First-principles data

formula; space group; functional; shear modulus [GPa]; Young's modulus [GPa]
InGaS3; P61; r2SCAN+rVV10; 20; 50
BiGaO4; Cmmm; r²SCAN; 82; 215
Cd2AuK; R3m, No. 160; r²SCAN; 11; 28
Zr3TaN4; R-3m; r²SCAN; 159; 402
AgMn8Sr8Na7H48; Cm, No. 8; r²SCAN; 23; 56
Al3AgAs2Te2; C2, No. 5; r2SCAN+rVV10; 27; 71
ordered Na2Se0.5S0.5; P4/mmm, No. 123; r2SCAN+rVV10; 18; 45
ScZr3Sb2; I4mm; r²SCAN; 41; 108
LuAcO3; Pnma; r²SCAN; 75; 193
Ba2CuScO4; P4/mmm; r2SCAN+U; 37; 100
ordered In0.5Al0.5N; Pna21, No. 33; r2SCAN+rVV10; 89; 228
SrLiP; P63/mmc, No. 194; r²SCAN; 40; 93